When SnGe2S3Se3 (space group P31m) is calculated with PET-MAD-S 1.6+D3(BJ) (machine-learned potential), the G_VRH is 19.43 GPa, the Young's modulus (Voigt–Reuss–Hill average) is 50.50 GPa, the maximum phonon frequency at Γ (simulation cell) is 352.6 cm-1, the mixing energy relative to GeSSe and SnSSe in the P3m1 structure is 18.79 meV atom⁻¹ and the Poisson's ratio from the Hill-averaged bulk and shear moduli is 0.299.